We ran DFT (PBEsol) on B₂NP (P-4m2, tetragonal) (biaxial ε∥ = +1%, (001) plane) (remark: without LO-TO splitting) and found that its highest phonon wavenumber at q = 0 (without LO–TO splitting) is 899 cm⁻¹.

When the Ca-In-Sn compound Ca₂In₃Sn (Cm, monoclinic) is calculated with PET-OMAD-S (machine-learned potential) (remark: without LO-TO splitting), the highest phonon wavenumber at q = 0 (without LO–TO splitting) is 181 cm⁻¹.